Computed values

- U2ZnBa3O9 (space group #164): r²SCAN+U me* in the ab plane 3.9 m_e, electron mass parallel to the c-axis 11 m_e
- HfRh4In3 (space group I4/mmm): r2SCAN DOS(EF) (with SOC) 0.38 per eV per atom